TlMnFeSe3 (C2221, orthorhombic) / r2SCAN meta-GGA / net spin moment: 0.00 μB per atom
Ca2Tb3Si3 (P63/mcm) / r2SCAN meta-GGA (remark: 4f moments left out) / net spin moment: 0.11 μB per atom
RbNiWCl6 (Pmma, orthorhombic) / r2SCAN+U+rVV10 / net spin moment: 0.00 μB per atom
BiXeBr3 (I4132) / r2SCAN+rVV10 / net spin moment: 0.00 μB per atom